Computed values

Sc2CO in R-3m (-0.8% biaxial strain in the (0001) plane) was studied in LDA (VWN), where its density of states within about 0.2 eV of the Fermi level equals 0.093 states/eV per atom.
Within GGA-PBEsol, δ-AuSn (+1% uniaxial strain along [1-100]) is found to have a density of states within about 0.2 eV of the Fermi level of 0.320 states/eV per atom, a mean Fermi velocity of 11.29 10⁵ m/s, an energy relative to the unstrained cell of 0.237 meV/atom and a uniaxial stress, positive in tension of 0.383 GPa.